Calculated properties

When PbNi₄MgSi₂ [P-6m2] is calculated with SevenNet-0 (machine-learned potential) (remark: doubtful: it relaxed to a cell whose proportions differ from the given one's by over 8%), the lowest optical phonon frequency at Γ (imaginary shown as negative) is 54.59 cm⁻¹. We ran rev-vdW-DF2 on lead metastannate (PbSnO₃) [P4mm] and found that its lowest optical phonon frequency at Γ (imaginary shown as negative) is -59.88 cm⁻¹.